Calculated properties

- Cu2F12Ni2Sr (space group #201): r2SCAN+U site magnetic moment (max.) 1.62 Bohr magnetons, spontaneous magnetization 0.00 T, energy of the lowest non-ferromagnetic order relative to the ferromagnetic state -192 meV per magnetic atom
- Ag2FeMg (space group #51): r2SCAN ρ 7.58 g/cm^3, E_hull (compound itself excluded from the hull) 32 meV per atom, cohesive energy per atom 3.11 eV per atom